Simulation summary

With hybrid DFT (HSE06), we obtain for a potassium interstitial (Kᵢ) in low quartz (silicon dioxide) (charge 0, spin 1/2, about C1 symmetry, nucleus: O with 2 Si at 1.60 to 1.75 Å and 1 K at 2.76 Å, 1.75 Å from the atom with the most spin) (remark: this charge is never the stable one) a smallest-magnitude principal value of the ¹⁷O hyperfine tensor of -96.2 MHz, a ¹⁷O HFC principal value A_ii (second largest in magnitude) of -98.1 MHz, a principal component of A(¹⁷O) with the largest absolute value of -154 MHz and a core contribution to the ¹⁷O Fermi contact term of 13.6 MHz.
With DFT-LDA, we obtain for antipolar Pbca-HfO₂ with 3.12% O-site vacancies that are not charge-compensated (lattice-matched to the (001) plane of the polar phase at +2% biaxial strain, in its own lowest-energy orientation, Hf₃₂O₆₂ supercell) (remark: not checked against measurements) a computed energy band gap (counting any defect levels) of 1.2 eV.